Calculated properties

reactant complex of the gas-phase oxidative addition Cu(hfac) + NH3 → CuH(hfac)(NH2), singlet; hfac: hexafluoroacetylacetonate
functional: ωB97X-D3(BJ)
N-H distance (bond that the reaction breaks): 1.02 Å
N-H Mayer bond order (bond that the reaction breaks): 0.97
Cu-N distance (bond that the reaction forms): 1.97 Å
Cu-N Mayer bond order (bond that the reaction forms): 0.51
Cu-H distance (bond that the reaction forms): 2.45 Å
Cu-H Mayer bond order (bond that the reaction forms): 0.00